First-principles data

With r2SCAN, we obtain for Se substituting for N in Hf2Zr2CN (space group Cmmm) (1 in 4) (remark: doubtful) an energy of substitution of 3.0 eV. Calculations on an In-for-Ge substitution (In$_\text{Ge}$) (next to 1 Ge, 4 Si, 1 V and 4 W) in Ge3 Si3 V1 W2 (space group I4mm) (1-in-12 replacement) with HSE06 yield an energy of substitution of 1.7 eV. Calculations on a Cl-for-O substitution (ClO) (site 1 of 2) in O6 Ta1 Ti2 (space group P4$_2$/mnm) (1-in-24 replacement) with PBEsol yield an energy of substitution of 3.9 eV. With r2SCAN+SOC, we obtain for Ge substituting for Pb (site 3 of 3) in Pb3Sn2S4Se (space group C2) (1 in 15) (remark: doubtful: it includes the strain energy of another functional's geometry) an energy of substitution of 0.7 eV. With PET-OMat-S (machine-learned potential), we obtain for Zr substituting for Ba in tetragonal BaO2 (space group I4/mmm) (1 in 16) (remark: doubtful: the cells may differ in a second way, such as a distortion that only some of them made, so their differences needn't come from the stated change) an energy of substitution of -2.2 eV. Calculations on a Zn-for-Na substitution (ZnNa) (site 2 of 2) in Bi1 Br6 K1 Na2 (space group R3) (1-in-6 replacement) with r2SCAN yield an energy of substitution of 3.5 eV. With r2SCAN, we obtain for a S-for-O substitution (SO) (4-fold site) in La2 Mo1 O6 (space group I4$_1$/acd) (1-in-24 replacement) (remark: doubtful) an energy of substitution of 4.3 eV. With HSE06, we obtain for Se substituting for As in In2PAs (space group P4/mmm) (1 in 8) an energy of substitution of -1.3 eV.